Compound & Symmetry & Case & Method & Remark & Minimum Be-C bond distance at the defect in the 96-site cell with one k-point [Å] & net μ_spin [μB] \\
\hline
4H-SiC & P63mc & Be on Si's site, 4H polytype, charge 0, C1 symmetry & r2SCAN & the ground state's spin is unsure & 1.781 & 2 \\